Calculated properties

With PBEsol, we obtain for La2AgIn3 (space group P3m1) a cell volume per atom of 26.6 Å³ per atom.

With PET-OMat-S (machine-learned potential), we obtain for the (110) face of Rh-Pd compound RhPd8 (space group I4/mmm, no. 139) (11.6 Å thin film) a surface formation energy of 1.47 J/m^2.

With PET-OMat-S+D3(BJ) (machine-learned potential), we obtain for neutral H_{i} in Br1 H4 P1 (space group P4/nmm, no. 129) (48-atom host supercell, chemical potentials taken from the elemental phases) a formation energy of 0.56 eV.

Calculations on Ge1 Sb1 Y2 (space group Cmcm, no. 63) with r2SCAN+SOC yield a formation energy from the elements of -1.14 eV/atom.

With r2SCAN, we obtain for neutral O_{i} in tantalum gallium carbide (Ta10Ga6C) (space group P-31m, no. 162) (34-atom host supercell, chemical potentials taken from the elemental phases) a formation energy of -3.20 eV.

Calculations on a neutral Ga vacancy (site 2 of 3) in Ca5Ga3 (space group Fmmm) (32-atom cell, Ga-rich) with r2SCAN yield a formation energy of 1.36 eV.

With PBEsol, we obtain for Cd2 S3 Se1 Zn2(11-20) (space group R3m, no. 160) (4.0 Å thin film) a surface formation energy of 0.34 J/m^2.

Calculations on the (001) face of Pd-Au-Ag-Cu compound Pd2Au2AgCu2 (space group C2/m, no. 12) (11.8 Å thin film) with r2SCAN+SOC yield an electronic density of states near the Fermi level (within about 0.2 eV) of 0.301 states/eV per atom.

Calculations on neutral V_{Ni} in yttrium nickel germanide (Y2NiGe3) (space group P6/mmm, no. 191) (24-atom supercell) with PBEsol yield an electronic density of states near the Fermi level (within about 0.4 eV) of 0.393 states/eV per atom.

With OFR2, we obtain for neutral S_{Se} in As1 Na1 S1 Se1 (space group Cc, no. 9) (32-atom host supercell, chemical potentials taken from the elemental phases) (remark: doubtful: it includes the strain energy of another functional's geometry) a formation energy of -0.08 eV.

Calculations on In_{Mg} in ringwoodite (Mg2SiO4) (1 of 16 replaced) with r2SCAN yield an energy of substitution of 6.23 eV.

With PBEsol, we obtain for the Pd-Au-Ag-Cu compound PdAuAgCu (space group P4mm, no. 99) an electronic density of states near the Fermi level (within about 0.4 eV) of 0.349 states/eV per atom.